DFT results

Crystal & Symmetry & Case & Functional & Remark & Result \\
\hline
monoclinic WSSe & No. 6 & - & r2SCAN+D3(BJ) & - & directionally averaged hole effective mass (harmonic mean) 0.747 mₑ \\
rhombohedral CuInO$_{3}$ & No. 160 & (11$\bar{2}$0)-oriented surface, slab thickness = 6.8 Å & PBEsol & doubtful: the reference from which the result counts may be unsound & γ$_{surf}$ 0.97 J m⁻² \\
orthorhombic Hf$_{2}$BN & No. 63 & (001)-oriented surface, slab thickness = 9.5 Å & r2SCAN & - & average nearest-neighbor distance 2.076 Å; slab thickness between the outermost nuclei 8.101 Å; separation of the closest pair of atoms 1.782 Å \\
tetragonal LaY$_{2}$In$_{9}$ & No. 123 & - & r2SCAN & - & N(E) within ~0.4 eV of E$_{F}$ 0.421 states/eV per atom \\
Y2Au3AgGa4 & P-4m2 & neutral Y interstitial, 30-atom cell & r2SCAN & - & maximum change in position of a host atom 2.426 Å \\
hexagonal NbMoAlC & No. 186 & vanadium atom occupying a Mo lattice site, 1 out of 8 & HSE06 & - & N(E) within ~0.4 eV of E$_{F}$ 0.335 states/eV per atom \\
cubic WMn$_{2}$Si & No. 225 & - & PET-OMat-S (machine-learned potential) & - & softest optical mode frequency at q = 0 (negative if unstable) 178.9 cm^-1 \\
CsHgBrCl2 & P21/m & - & r2SCAN & - & density ρ 4.287 g/cc; average nearest-neighbor distance 2.687 Å; lattice parameter along the a axis 7.893 Å; unit-cell parameter b 6.200 Å; c lattice constant 7.919 Å; conventional-cell β 104.5 deg \\